1. Y2ScMo9 in R-3m: PBEsol+DMFT calculated band gap 0.0 eV
2. Mg2CrTaN4 in P2/m: HSE06 largest spin moment on one atom 2.763 μB
3. TiAlN2 in Pmma: MACE-MPA-0 (machine-learned potential) energy relative to the P3m1 order 29.35 meV/atom
4. PbNb6S16 in Amm2: HSE06 volume 23 Å³/atom